Simulation summary

## interstitial N in a stack of monoclinic ZrO2(010) between TiN(001) electrodes with 5.5 more O per nm², 0.7 Å from the electrode's outer plane at interface 1, 9.2×10¹³ per cm²
r2SCAN meta-GGA results
remark: one site in one model
number of Bader electrons that the electrode gains from the defect: -0.93
length of the N atom's shortest bond, to N: 1.37 Å
Bader charge of the N atom: -0.97 e

## amorphous In-Ga-O with In:Ga = 1:1, O atom (bonded to 1 In and 2 Ga; 2.82 Å from the defect) at an O vacancy (charge +2; the missing O was bonded to 2 In and 1 Ga; nearest metals Ga at 2.5 Å, In at 2.5 Å, In at 2.6 Å, Ga at 2.7 Å and In at 3.4 Å)
r2SCAN meta-GGA results
remark: such values missed their lab check; a learned potential made the glass
quadrupole coupling C_Q of ¹⁷O: 5.91 MHz
field-gradient asymmetry η: 0.62

## pristine Cu(111), ordered monolayer of the phosphonic acid C6H2F5O3P (R-PO(OH)2 → RPO3H* + ½ H2, R = pentafluorophenyl), 1-molecule cell, 2.6 molecules/nm²
rev-vdW-DF2 results
remark: this kind of calculation missed its lab check; such tilts were far too large
tilt of the tails from the surface normal: 43 degrees

## elementary step Ti(CH<sub>3</sub>CH(CH<sub>2</sub>)CH<sub>3</sub>)Cl<sub>3</sub>* → TiCl<sub>3</sub>* + CH<sub>3</sub>CH(CH<sub>2</sub>)CH<sub>3</sub>* over γ-TiAl(110) with Al termination
RPBE//rev-vdW-DF2 results
activation barrier from the adsorbed reactant: 0.56 eV

## a-InGaZnO (In:Ga:Zn = 4:1:1), O atom (bonded to 3 In and 1 Ga; 2.98 Å from the defect) at an O vacancy holding one H (charge +1; as H on metal; the missing O was bonded to 1 In and 2 Ga; nearest metals Ga at 1.8 Å, In at 2.3 Å, Ga at 2.7 Å, In at 3.6 Å and In at 3.6 Å)
LAK on r2SCAN geometries results
remark: such values missed their lab check; a learned potential made the glass
quadrupole coupling C_Q of ¹⁷O: -1.29 MHz

## adsorbate-free TiN(100) versus a-Si<sub>3</sub>N<sub>4</sub> with coverages of 4.3 NH<sub>2</sub> nm⁻² and 4.3 NH nm⁻², initial uptake of (2,4-dimethylpentadienyl)(ethylcyclopentadienyl)ruthenium after the inhibitor 3-hexyne (100 Pa; a full layer wherever it stays), P<sub>prec</sub> = 10 Pa
transition-state theory on rev-vdW-DF2//r2SCAN+rVV10 (no better than guessing on published processes) results
remark: this method missed its lab check on sticking probabilities; first steps on ideal surfaces, not a film's selectivity; one patch of a glass that a learned potential made; the limits are for a further step that takes 1 s or no time; the slab has a lower form; this approach missed its lab check on selectivity; uptake on Si3N4 may be too low; uptake on TiN(100) is rough
lower limit of log10 of the uptake rate on TiN(100) over that on Si3N4 (150 °C): 0.1
lower limit of log10 of the uptake rate on TiN(100) over that on Si3N4 (250 °C): 3.3
upper limit of log10 of the uptake rate on TiN(100) over that on Si3N4 (150 °C): 10.7
upper limit of log10 of the uptake rate on TiN(100) over that on Si3N4 (250 °C): 7.4

## electron-attachment-induced cleavage of vapor-phase SeH(NH<sub>2</sub>) into neutral Se(NH<sub>2</sub>) and the atomic hydrogen anion
B2GP-PLYP-D3(BJ)//ωB97X-D3(BJ) results
remark: not checked against measurements
thermochemical threshold energy at 0 K: 2.19 eV

## initially bare RuAl(110), after adsorbing 4.0 F per nm², reaction HF(g) → F(surface) + 1/2 H2(g), 1.00 nm² cell
rev-vdW-DF2//r2SCAN+rVV10 results
remark: r2SCAN+rVV10 missed its lab check; a rebuilt layer, which a real surface needn't reach; r2SCAN+rVV10's magnetism here may be an artefact
mean reaction energy (from zero up to this coverage): -1.04 eV

## amorphous InGaZnO<sub>4</sub> (a-InGaZnO<sub>4</sub>), O atom (bonded to 2 Ga; to 1 In and 2 Ga without the defect; 2.68 Å from the defect) at an O vacancy holding one H (charge -1; as H on metal; the missing O was bonded to 2 In, 1 Ga and 1 Zn; nearest metals Zn at 1.6 Å, Ga at 2.2 Å, In at 2.4 Å, Ga at 3.1 Å and In at 3.3 Å)
r2SCAN meta-GGA results
remark: not checked against measurements; a learned potential made the glass; metals trap two of the electrons, and in HSE06 such forms are almost never as stable as charge +1; without the cell's charged background, about 0.2 eV higher per unit of positive charge; with the core hole its sign may differ
initial-state O 1s binding-energy shift (relative to its element's mean in the defect-free film): -1.01 eV
initial-state O 1s binding-energy shift (relative to the same atom without the defect): -0.46 eV

## β-Si<sub>3</sub>N<sub>4</sub>(0001) with mixed OH/NH termination (6.0 and 6.0 groups per nm², respectively), reaction O-H* + Hf(NMe2)4 → O-Hf(NMe2)3* + HNMe2 (Hf(NMe2)4 = tetrakis(dimethylamido)hafnium), 1.50 nm² periodic slab model
ωB97M-V//r2SCAN+rVV10 results
remark: not checked against measurements; the slab has a lower form
reaction energy (from the separated reactants to the adsorbed products): -2.01 eV
reaction energy (from the separated reactants to the separated products): -1.68 eV
desorption energy of the gaseous product: 0.33 eV

## alpha-quartz SiO2 in P3221, vacancy of O next to a vacancy of Si, charge -2, atom: Si with 5 O at 1.65 to 1.83 Å, 1.8 Å from the defect
r2SCAN meta-GGA results
Bader charge of Si (ground state): 3.24 e
change in the Bader charge of Si (from the perfect crystal): 0.01 e

## pair of neutral Li and Zr atoms in vacuum, lowest-lying state found, unrestricted orbitals
scalar-relativistic r2SCAN results
net number of unpaired spins (0.35 Å apart): 5
net number of unpaired spins (0.4 Å apart): 1
net number of unpaired spins (0.45 Å apart): 1
net number of unpaired spins (0.5 Å apart): 1
net number of unpaired spins (0.6 Å apart): 1
net number of unpaired spins (0.7 Å apart): 1

## solid Co(C14H24N2)(C5H5) (C14H24N2 has SMILES C(C=NC1CCCCC1)=NC1CCCCC1), molecular crystal, sp. gr. P-1, Z(primitive) = 2
r2SCAN-D4//rev-vdW-DF2 results
remark: the same calculation in rev-vdW-DF2 missed its lab check on differences between like compounds; melting and decomposition are ignored; this method overstates metal-organics' vapor pressures, on average over tenfold
log10 of the vapor pressure in Pa (25 °C): -3.4
log10 of the vapor pressure in Pa (150 °C): 2.6
log10 of the vapor pressure in Pa (200 °C): 4.2
log10 of the vapor pressure in Pa (250 °C): 5.4
sublimation temperature at a vapor pressure of 1 Torr: 408 K

## elemental silicon, substitutional Ga atom adjacent to a substitutional Ga atom, lowest-energy configuration for each charge state
HSE06 hybrid DFT results
change in formation energy at a hydrostatic volume change of -1.5% (charge 0): 90 meV
change in formation energy at a hydrostatic volume change of +1.5% (charge 0): -93 meV
change in formation energy at -2% biaxial strain in the (001) plane in the most favourable orientation (charge 0): 87 meV
change in formation energy at +2% biaxial strain in the (001) plane in the most favourable orientation (charge 0): -196 meV
change in formation energy at -1% strain under uniaxial stress along [110] in the most favourable orientation (charge 0): -16 meV
change in formation energy at +1% strain under uniaxial stress along [110] in the most favourable orientation (charge 0): -72 meV

## clean TiN(100) surface, tricarbonyl(trimethylenemethane)ruthenium adsorbed on a full inhibitor layer of butylamine (bound by BuNH2 → C4H10N* + ½ H2; 5.6 per nm²), 1.78 nm² periodic slab model
r2SCAN+rVV10 results
remark: not checked against measurements; its electronic state is in doubt
molecular adsorption energy (negative if bound): -0.30 eV

## a-InGaZnO (In:Ga:Zn = 5:1:6), O atom (bonded to 3 In and 1 Ga; 3.99 Å from the defect) at interstitial H (charge -1; as H on metal; nearest metals Zn at 1.7 Å, Zn at 1.8 Å, In at 2.6 Å, In at 2.9 Å and Ga at 3.0 Å)
r2SCAN meta-GGA results
remark: not checked against measurements; a learned potential made the glass; usually not the lowest form at this charge; without the cell's charged background, about 0.2 eV higher per unit of positive charge; with the core hole its sign may differ
initial-state O 1s binding-energy shift (relative to its element's mean in the defect-free film): 0.01 eV
initial-state O 1s binding-energy shift (relative to the same atom without the defect): 0.07 eV